First-principles data

tetragonal Sr2ZrRuO6 [I4/m]
functional: PBEsol
remark: doubtful
lattice constant c: 8.061 angstrom
Zr-site bond length averaged over the 6 nearest neighbours: 2.060 angstrom

trigonal LaScO3 [P3m1], 12 GPa
functional: PBEsol
remark: without LO-TO splitting
ω_max(Γ): 608 cm⁻¹